Calculated properties

NiAu<sub>2</sub>Sb<sub>6</sub> (space group No. 162); r²SCAN+rVV10; width of the hyperbolic frequency range 0.00 eV; mean interband ε″ (800–2500 nm) 63
CsK<sub>2</sub>GaSb<sub>2</sub> (space group No. 72); r²SCAN+rVV10; V<sub>zz</sub>(Sb) -22.9 ×10²¹ V/m²; η<sub>Q</sub>(Sb) 0.64; absolute value of eQV_zz/h at the antimony nucleus 300 MHz; highest Sb NQR frequency 84.3 MHz
C<sub>24</sub>H<sub>24</sub>Cl<sub>6</sub>Sb (space group No. 2); r²SCAN+rVV10; R(450 nm) 12 %; R(550 nm) 7 %; R(633 nm) 16 %; R(650 nm) 15 %
C<sub>17</sub>H<sub>15</sub>ClO<sub>5</sub> (space group No. 2); r²SCAN+rVV10; mean atoms-in-molecules (AIM) charge on C 0.29 e; mean atoms-in-molecules (AIM) charge on H 0.08 e; mean atoms-in-molecules (AIM) charge on O -1.17 e; mean atoms-in-molecules (AIM) charge on Cl -0.25 e
Sr2Au3GaAl4 (space group P-4m2); r²SCAN; volume 21.1 Å3/atom
Sr<sub>2</sub>BiTiO<sub>6</sub> (space group No. 148); r²SCAN; d<sub>NN</sub>(Ti–O) 1.97 Å; d<sub>NN</sub>(Bi–O) 2.21 Å; d<sub>NN</sub>(Sr–O) 2.51 Å
Ca<sub>3</sub>HfSi<sub>2</sub>O<sub>9</sub> (space group No. 14); r²SCAN; elastic constant C<sub>44</sub> 62.4 GPa; elastic constant C<sub>55</sub> 61.5 GPa; elastic constant C<sub>66</sub> 60.8 GPa; elastic constant C<sub>15</sub> 18.7 GPa; elastic constant C<sub>25</sub> -8.6 GPa; elastic constant C<sub>35</sub> 3.2 GPa
AgZn<sub>6</sub>Al (space group No. 123); r²SCAN; average Bader volume per Ag atom 17.8 Å^3; average Bader volume per Zn atom 14.8 Å^3; average Bader volume per Al atom 12.2 Å^3